Calculated properties

## tetragonal CdS4Zn3 (space group No. 121)
r2SCAN's bands and phonons, by Fröhlich's formula results
dimensionless Fröhlich carrier–phonon coupling (greater of α_e and α_h, r²SCAN phonons): 1.2